DFT results

crystal & symmetry & method & remark & result \\
\hline
CoPtSi2 & Pmm2 & DFT-PBE & doubtful & density of states within about 0.2 eV of the Fermi level 0.496 states/eV per atom \\
tetragonal Nb$_{3}$V$_{2}$N$_{5}$ & I4/mmm, no. 139 & DFT-PBEsol & - & calculated band gap 0.00 eV \\